First-principles data

| Crystal | Symmetry | Case | Functional | Remark | Result |
|---|---|---|---|---|---|
| HfNiTi$_{2}$Si$_{4}$ | Pm | - | DFT-PBEsol | - | mean density of states in a window of roughly ±0.2 eV centred on E$_{F}$ 0.574 states/eV per atom; VRH shear modulus G 57.75 GPa; VRH-averaged elastic modulus E 151.5 GPa; Poisson's ratio (Voigt–Reuss–Hill average) 0.311; polycrystalline longitudinal sound velocity 5.803 km/s; transverse elastic wave velocity in the polycrystal 3.037 km/s |
| TaTiMo$_{2}$ | Cmmm | - | optB86b-vdW | - | mean density of states in a window of roughly ±0.2 eV centred on E$_{F}$ 1.117 states/eV per atom; average v$_{F}$ 4.031 10⁵ m/s |
| Ca$_{2}$Pt$_{2}$Cd | Immm | - | TPSS | - | mean density of states in a window of roughly ±0.2 eV centred on E$_{F}$ 0.411 states/eV per atom |
| MgY$_{2}$Ag | Fm$\bar{3}$m | - | AM05 | - | mean density of states in a window of roughly ±0.2 eV centred on E$_{F}$ 1.209 states/eV per atom; average v$_{F}$ 2.543 10⁵ m/s |
| BaIrRhO$_{6}$ | P312 | - | MS-PBEl | - | mean density of states in a window of roughly ±0.2 eV centred on E$_{F}$ 0.490 states/eV per atom |
| SrNiSi | P4/nmm | - | rev-vdW-DF2 | - | mean density of states in a window of roughly ±0.2 eV centred on E$_{F}$ 0.598 states/eV per atom |
| PdAg | P$\bar{6}$m2 | - | DFT (LDA) | - | mean density of states in a window of roughly ±0.2 eV centred on E$_{F}$ 0.459 states/eV per atom; average v$_{F}$ 7.002 10⁵ m/s |
| IrAg$_{2}$In$_{3}$ | P2/m | - | SCAN+rVV10 | - | mean density of states in a window of roughly ±0.2 eV centred on E$_{F}$ 0.368 states/eV per atom |
| hcp Ru | - | - | vdW-DF3-opt2 | - | mean density of states in a window of roughly ±0.2 eV centred on E$_{F}$ 0.813 states/eV per atom; average v$_{F}$ 6.480 10⁵ m/s |
| SrCaPtZn | F$\bar{4}$3m | - | DFT-HSE06 | - | mean density of states in a window of roughly ±0.2 eV centred on E$_{F}$ 0.627 states/eV per atom; average v$_{F}$ 7.036 10⁵ m/s |
| WTiSi$_{2}$ | P4mm | - | DFT (LDA) | - | mean density of states in a window of roughly ±0.2 eV centred on E$_{F}$ 0.466 states/eV per atom; average v$_{F}$ 5.244 10⁵ m/s |
| VS$_{2}$ | R$\bar{3}$m | +0.8% biaxial strain in the (0001) plane | HSE06+D3(BJ) | - | mean density of states in a window of roughly ±0.2 eV centred on E$_{F}$ 0.058 states/eV per atom; spin polarization around the Fermi energy -99.91 %; highest spin magnetic moment among all atomic sites 1.083 μB; energy relative to the unstrained structure 19.30 meV atom⁻¹; mean in-plane stress σ$_{∥}$ (positive = tensile) -5.817 GPa |
| ordered Sr$_{0.5}$Ca$_{0.5}$Si$_{2}$ | I$\bar{4}$m2 | - | DFT-r2SCAN | - | mean density of states in a window of roughly ±0.2 eV centred on E$_{F}$ 0.271 states/eV per atom; ħω_p (directional average) 3.877 eV; Drude ħω_p (ab-plane component) 4.248 eV; ħω_p,c 3.003 eV; direction-averaged resistivity scaling figure of merit (ρ$_{0λ}$) 23.14 10⁻¹⁶ Ω m²; bulk resistivity × MFP, basal plane 19.88 10⁻¹⁶ Ω m² |
| Au2P2Se3S | P1 | - | rVV10 | - | mean density of states in a window of roughly ±0.2 eV centred on E$_{F}$ 0.214 states/eV per atom |
| LiTi$_{2}$Ir$_{3}$ | P4/mmm | - | vdW-DF3-opt2 | - | mean density of states in a window of roughly ±0.2 eV centred on E$_{F}$ 0.385 states/eV per atom |
| Ga$_{2}$Al$_{2}$N$_{3}$As | P3m1 | +2% biaxial strain in the (0001) plane | optB88-vdW | - | mean density of states in a window of roughly ±0.2 eV centred on E$_{F}$ 0.087 states/eV per atom |
| Pd$_{4}$AuSn | C2/m | +0.75% uniaxial strain along [001] | DFT-PBEsol | - | mean density of states in a window of roughly ±0.2 eV centred on E$_{F}$ 0.422 states/eV per atom; energy relative to the unstrained structure 0.339 meV atom⁻¹; σ (uniaxial, tension positive) 0.855 GPa |
| TiVNb$_{2}$N$_{2}$ | Imm2 | on the lattice of TiVMo2N2 | DFT-PBEsol | - | mean density of states in a window of roughly ±0.2 eV centred on E$_{F}$ 0.752 states/eV per atom; ħω_p (directional average) 3.788 eV; direction-averaged resistivity scaling figure of merit (ρ$_{0λ}$) 10.88 10⁻¹⁶ Ω m² |
| WAl | P4/mmm | - | rMS-RPBEl | - | mean density of states in a window of roughly ±0.2 eV centred on E$_{F}$ 0.539 states/eV per atom; average v$_{F}$ 7.759 10⁵ m/s |
| CuPt | P4/nmm | - | PBEsol+SOC | - | mean density of states in a window of roughly ±0.2 eV centred on E$_{F}$ 0.634 states/eV per atom |
| EuMg$_{2}$Au | Cmcm | - | DFT-PBEsol | doubtful | mean density of states in a window of roughly ±0.2 eV centred on E$_{F}$ 1.156 states/eV per atom |
| RhCo$_{7}$ | Fm$\bar{3}$m | - | DFT (LDA) | - | mean density of states in a window of roughly ±0.2 eV centred on E$_{F}$ 1.422 states/eV per atom; spin polarization around the Fermi energy -49.46 %; highest spin magnetic moment among all atomic sites 1.805 μB |
| Ir6Al2B | Fm-3m | - | TM | - | mean density of states in a window of roughly ±0.2 eV centred on E$_{F}$ 0.547 states/eV per atom |
| BaCa$_{4}$Cd | P4/mmm | +3% biaxial strain in the (001) plane | r2SCAN+D3(BJ)+SOC | - | mean density of states in a window of roughly ±0.2 eV centred on E$_{F}$ 0.946 states/eV per atom; mean in-plane stress σ$_{∥}$ (positive = tensile) 0.704 GPa |
| Sc4Sb3S | Cmmm | - | DFT-HSE06 | - | mean density of states in a window of roughly ±0.2 eV centred on E$_{F}$ 0.258 states/eV per atom; VRH shear modulus G 47.47 GPa; VRH-averaged elastic modulus E 118.1 GPa; Poisson's ratio (Voigt–Reuss–Hill average) 0.244; polycrystalline longitudinal sound velocity 5.221 km/s; transverse elastic wave velocity in the polycrystal 3.038 km/s |
| Sc$_{3}$Au$_{2}$Zn$_{3}$ | P$\bar{6}$2m | - | DFT-HSE06 | - | mean density of states in a window of roughly ±0.2 eV centred on E$_{F}$ 0.638 states/eV per atom |
| ordered RhGa$_{0.25}$Al$_{0.75}$ | P4/mmm | - | MS1 | - | mean density of states in a window of roughly ±0.2 eV centred on E$_{F}$ 0.279 states/eV per atom |
| ScMoV$_{4}$ | F$\bar{4}$3m | on the lattice of ScMoCr4 | DFT-r2SCAN | - | mean density of states in a window of roughly ±0.2 eV centred on E$_{F}$ 1.653 states/eV per atom |
| Hf$_{4}$PtAg | P4/mmm | - | DFT-HSE06 | - | mean density of states in a window of roughly ±0.2 eV centred on E$_{F}$ 0.450 states/eV per atom; VRH shear modulus G 61.12 GPa; VRH-averaged elastic modulus E 159.0 GPa; second-order elastic constant C$_{11}$ 227.5 GPa; second-order elastic constant C$_{12}$ 80.78 GPa; second-order elastic constant C$_{13}$ 106.4 GPa |
| Ni3S | Cmcm | +4.5% biaxial strain in the (001) plane | DFT-PBEsol | - | mean density of states in a window of roughly ±0.2 eV centred on E$_{F}$ 1.216 states/eV per atom; energy relative to the unstrained structure 28.71 meV atom⁻¹; mean in-plane stress σ$_{∥}$ (positive = tensile) 8.851 GPa |
| CdCoOS | P4/nmm | - | DFT-r2SCAN | - | mean density of states in a window of roughly ±0.2 eV centred on E$_{F}$ 0.266 states/eV per atom; spin polarization around the Fermi energy -2.18 %; highest spin magnetic moment among all atomic sites 2.267 μB |
| YW$_{2}$Si$_{2}$C | P4/mmm | - | SCAN+rVV10 | - | mean density of states in a window of roughly ±0.2 eV centred on E$_{F}$ 0.366 states/eV per atom |